## cubic Ni₂SiO₄ [Fd-3m], +1.5% (111) biaxial strain
HSE06 results
theoretical band gap: 4.5 eV

## tetragonal Ti₂AuAg₃ intermetallic [P4mm], with the lattice vectors of Sc₂AuAg₃
r²SCAN results
net moment: 0.3 μB/atom

## KAgAsCl6 [C2]
HSE06 results
volume: 31 Å³/atom

## tetragonal YNiSiN [P4/nmm]
PBEsol results
remark: without LO-TO splitting
top optical phonon: 823 cm-1

## orthorhombic Y₂S₃ (yttrium sulfide) [Fddd]
PBEsol results
lowest optical phonon at the zone centre (negative if imaginary): 50.04 cm⁻¹
mean electronic relative permittivity: 6.262
long-wavelength refractive index (mean over directions): 2.502
experimental value: Y2S3 (P21/m): refractive index = 2.61 (at 589 nm)

## monoclinic Y₄Se₃STe₂ [C2]
PET-MAD-S 1.6 (machine-learned potential) results
volume: 32 Å³/atom

## BaSrCa2Sb2O [I4mm], -2.4% biaxial strain in the (001) plane
rSCAN results
energy relative to the unstrained cell: 12.21 meV/atom
mean in-plane stress, positive in tension: -2.792 GPa

## CoNiGe4 [R-3m], at 7.5 GPa
PBEsol results
remark: without LO-TO splitting
top optical phonon: 272 cm-1

## trigonal Ni₃Co₂Cu intermetallic [P-3m1], with the lattice vectors of Ti₃Co₂Cu
PBEsol results
remark: without LO-TO splitting
top optical phonon: 175 cm-1

## monoclinic GeSe₂O₈ [C2/m]
rVV10 results
hole mass (harmonic mean over directions): 3.765 m_e
shear modulus (Hill average): 11.00 GPa
Young's modulus (Hill average): 28.17 GPa
highest zone-centre vibration of the computed cell: 939.5 cm⁻¹
Poisson's ratio (Hill average): 0.280

## BaPbTe2 [R3m]
HSE06 results
remark: doubtful: it includes the strain energy of another functional's geometry
energy of formation: -1.2 eV/atom

## cubic FePbF₆ (iron lead fluoride) [Fm-3m]
PBEsol results
lowest optical phonon at the zone centre (negative if imaginary): 18.12 cm⁻¹